Simulation summary

When thorium mononitride (100) on top of strontium titanate (100) is calculated with r2SCAN+rVV10 (remark: this method failed a lab check: work of separation), the ideal work of separation is 2.04 J/m2.

We ran r2SCAN+rVV10 on gold(110) on top of aluminum titanate (010) (remark: this method failed a lab check: work of separation) and found that its ideal work of separation is 0.727 J/m2.

When Ta2GaC(0001) on top of Ba2OTe(001) is calculated with r2SCAN+rVV10 (remark: this method failed a lab check: work of separation), the ideal work of separation is 1.02 J/m2.

We ran r2SCAN+rVV10 on indium monoselenide (0001) (P63/mmc) on top of hexagonal cadmium sulfide (10-10) and found that its ideal work of separation is 0.332 J/m2, its shortest nearest-neighbor distance across the interface is 3.04 angstrom and its interface dipole (ID) is -0.693 eV.

We ran r2SCAN+rVV10 on Fm-3m LaTe(100) on Pmc21 AlInN2(010) [wurtzite (10-10)] (remark: this method failed a lab check: work of separation) and found that its ideal work of separation is 1.60 J/m2.

When BaMg2Sb2(0001) on top of cesium zirconium chloride (111) is calculated with r2SCAN+rVV10, the ideal work of separation is 0.251 J/m2, the shortest nearest-neighbor distance across the interface is 2.76 angstrom and the interface dipole (ID) is 0.945 eV.

When Pm-3m SrMg(100) on I4/mmm Ba2SnO4(001) is calculated with r2SCAN+rVV10 (remark: this method failed a lab check: work of separation), the ideal work of separation is 1.34 J/m2.

We ran r2SCAN+rVV10 on PtCoO2(0001) on top of Hf3Al3C5(0001) and found that its ideal work of separation is 5.24 J/m2, its shortest nearest-neighbor distance across the interface is 2.31 angstrom and its work function of the film minus that of the substrate is 1.82 eV.

When titanium nitride (100) on top of ScNiSb(110), lattice match 2 is calculated with r2SCAN+rVV10 (remark: this method failed a lab check: work of separation), the ideal work of separation is 1.41 J/m2.

We ran r2SCAN+rVV10 on sodium bromide (100) on top of cubic germanium telluride (100) and found that its ideal work of separation is 0.369 J/m2, its shortest nearest-neighbor distance across the interface is 3.25 angstrom and its interface dipole (ID) is -0.363 eV.

We ran r2SCAN+rVV10 on lead(110) on top of Ag2GeS3(100) (remark: this method failed a lab check: work of separation) and found that its ideal work of separation is 0.452 J/m2.

When barium molybdate (001) on top of AgScO2(0001) is calculated with r2SCAN+rVV10, the ideal work of separation is 0.689 J/m2, the shortest nearest-neighbor distance across the interface is 2.17 angstrom and the interface dipole (ID) is -0.427 eV.

We ran r2SCAN+rVV10 on Bi2Te2S(0001) on top of hafnium oxide (010) (Pbca) and found that its ideal work of separation is 0.384 J/m2, its shortest nearest-neighbor distance across the interface is 2.95 angstrom and its interface dipole (ID) is -0.596 eV.

When AuSn(10-11) on top of Nb6C5(110) is calculated with r2SCAN+rVV10, the ideal work of separation is 2.50 J/m2, the shortest nearest-neighbor distance across the interface is 2.31 angstrom and the work function of the film minus that of the substrate is 1.23 eV.

We ran r2SCAN+rVV10 on boron arsenide (111)B on top of potassium phosphide (10-10) and found that its ideal work of separation is 1.42 J/m2 and its shortest nearest-neighbor distance across the interface is 2.30 angstrom.

When Ag5SbS4(110) on top of Bi2Te2Se(0001) is calculated with r2SCAN+rVV10, the ideal work of separation is 0.251 J/m2, the shortest nearest-neighbor distance across the interface is 3.02 angstrom and the interface dipole (ID) is 0.201 eV.

We ran r2SCAN+rVV10 on a film of aluminum(111) on potassium chloride (110) (rock salt type) (remark: this method failed a lab check: a work of adhesion's change between two substrates) and found that its ideal work of separation is 0.290 J/m2, its metal–substrate work of adhesion W_a (not exceeding 2σ_metal) is 0.294 J/m2 and its angle of contact is 136 deg.

When scandium trialuminide (100) on top of ThGe(100) is calculated with r2SCAN+rVV10, the ideal work of separation is 2.00 J/m2, the shortest nearest-neighbor distance across the interface is 2.52 angstrom and the work function of the film minus that of the substrate is 0.526 eV.

When AuSn4(010) on top of tetragonal barium titanate (100) is calculated with r2SCAN+rVV10 (remark: this method failed a lab check: work of separation), the ideal work of separation is 0.656 J/m2.

When hexagonal molybdenum disulfide (0001) on top of Ba2BiSbO6(0001) is calculated with r2SCAN+rVV10, the ideal work of separation is 0.296 J/m2, the shortest nearest-neighbor distance across the interface is 3.20 angstrom and the interface dipole (ID) is 0.905 eV.

We ran r2SCAN+rVV10 on rubidium hydride (100) on top of tetracalcium trialuminate (100) and found that its ideal work of separation is 0.912 J/m2, its shortest nearest-neighbor distance across the interface is 1.69 angstrom and its interface dipole (ID) is 0.157 eV.

We ran r2SCAN+rVV10 on iridium(100) on top of calcium titanate (010) (remark: this method failed a lab check: work of separation) and found that its ideal work of separation is 2.34 J/m2.

When a film of copper(001) on calcium titanate (001) (orthorhombic perovskite type) is calculated with r2SCAN+rVV10 (remark: this method failed a lab check: a work of adhesion's change between two substrates), the ideal work of separation is 1.01 J/m2, the metal–substrate work of adhesion W_a (not exceeding 2σ_metal) is 1.01 J/m2 and the angle of contact is 120 deg.

We ran r2SCAN+rVV10 on 4H silicon carbide (0001)B on top of hexagonal molybdenum ditelluride (0001), lattice match 2 and found that its ideal work of separation is 0.698 J/m2, its shortest nearest-neighbor distance across the interface is 2.65 angstrom and its interface dipole (ID) is 0.622 eV.